The reaction O-Zr(C5H5)(NMe2)(OH)* + H2O → O-Zr(C5H5)(OH)2* + HNMe2 (co-reactant's ligand exchange; following O-H* + ZrCp(NMe2)3 → O-Zr(C5H5)(NMe2)2* + HNMe2 and then O-Zr(C5H5)(NMe2)2* + H2O → O-Zr(C5H5)(NMe2)(OH)* + HNMe2; the grafted Zr is bonded to one O of the surface) on hydroxylated α-cristobalite SiO₂(101) (single silanols, 4.9 OH/nm²) (simulation cell of area 1.63 nm²) was studied in r²SCAN+rVV10, where its zero-point correction to the barrier height measured from the adsorbed reactants equals -0.07 eV, its ZPE contribution to the barrier height measured from the separated reactants equals 0.07 eV, its zero-point energy correction to the adsorption energy before reaction equals 0.13 eV and its vibrational zero-point energy of the separated products relative to the separated reactants equals 0.08 eV.
Within DD-r²SCAN, the tungsten–carbon complex (W_Hf–C_O) in monoclinic HfO₂ (lowest formation energy configuration for each q) (remark: the supercell may bias an open shell's anisotropy; not checked against measurements) is found to have a sensitivity of the defect formation energy to biaxial tensile strain in the (001) plane, charge state -2, electron chemical potential at the VBM of -100 meV/% and a first derivative of the defect formation energy with respect to tensile strain, [100] uniaxial stress, q = -2, Fermi level pinned at the top of the valence band of -135 meV/%.